Simulation summary

r²SCAN+SOC run on CaSbSc [P4/nmm, No. 129], neutral vacant Sc site (Va_Sc), relative to the pure elements, supercell of 24 atoms (remark: doubtful: it includes the strain energy of another functional's geometry) finished: formation energy E_f = 1.09 eV
GGA-PBEsol run on Ge3Sn2Te5 (0 1 0) [Cm, No. 8], film thickness 4.3 Å finished: valence band maximum below the vacuum level = 4.39 eV
HSE06 hybrid DFT run on V5W4 [P-3m1] finished: near-Fermi-level density of states (DOS, window half-width ≈ 0.4 eV) = 0.779 states/eV per atom
r2SCAN meta-GGA run on hcp aluminium, substitutional Li atom (Li_Al), 1/36 substitution finished: lattice parameter a = 2.812 Å, unit cell dimension c = 4.657 Å, average distance from the impurity site to the 12 nearest atoms = 2.822 Å, ΔV_atom/V_atom = -0.183 %
HISS run on Ga2NTi3 [P4_132, No. 213], neutral vacant Ga site (Va_Ga), 24-atom supercell finished: near-Fermi-level density of states (DOS, window half-width ≈ 0.4 eV) = 0.498 states/eV per atom
HSE06 hybrid DFT run on AsSn3Te2 (0 0 1) [C2/m, No. 12], film thickness 19.7 Å (remark: doubtful: it includes the strain energy of another functional's geometry) finished: γ_surf = 0.18 J m⁻²
PET-OMAD-S (machine-learned potential) run on Hf2Te3 (0 1 0) [P2_1/m, No. 11], film thickness 9.7 Å finished: γ_surf = 0.77 J m⁻²
HSE06 hybrid DFT run on alpha-dimagnesium tricarbide (0 0 1), film thickness 3.7 Å finished: γ_surf = 0.98 J m⁻²
HSE06 hybrid DFT run on Nb2W6Mo3 [C2/m], (100) surface, 14.2 Å film finished: work function = 4.19 eV
SCAN+rVV10 run on AlGa6InP8 [P1, No. 1], neutral vacant Ga site (Va_Ga) (site 2 of 6), relative to the pure elements, supercell of 32 atoms (remark: doubtful: it includes the strain energy of another functional's geometry) finished: formation energy E_f = 3.09 eV
GGA-PBEsol run on LaYInGa, (110) film, about 8 Å thick, with Sn for the outermost In finished: near-Fermi-level density of states (DOS, window half-width ≈ 0.2 eV) = 0.849 states/eV per atom
GGA-PBEsol run on O6TaTi2 [P4_2/mnm, No. 136] finished: magnetic moment per atom = 0.09 μ_B/atom
HSE06 hybrid DFT run on Cl6NbRb2 [Fm-3m, No. 225], S replacing Cl (S_Cl), 1/24 substitution (remark: doubtful: the cells may be in different spin or electronic states, so their differences needn't come from the stated change) finished: near-Fermi-level density of states (DOS, window half-width ≈ 0.4 eV) = 0.426 states/eV per atom
GGA-PBEsol run on Bi3Sr5 [P6_3/mcm, No. 193], Eu replacing Sr (Eu_Sr) (14-fold site), 1/20 substitution finished: substitution energy E_sub = -0.06 eV
B3LYP run on SrPS3 [P21/c], Sb substituting for S (site 1 of 3), 1 in 24 finished: calculated max. energy gap near EF = 1.747 eV, calculated occupied-unoccupied gap = 1.589 eV, net μ_spin per cell = 1 μB, largest single-site spin moment (m_max) = 0.292 μB
HSE06 hybrid DFT run on KO5RuSr2 (1 0 0) [Immm, No. 71], film thickness 7.7 Å (remark: not the ground state) finished: valence band maximum below the vacuum level = 4.09 eV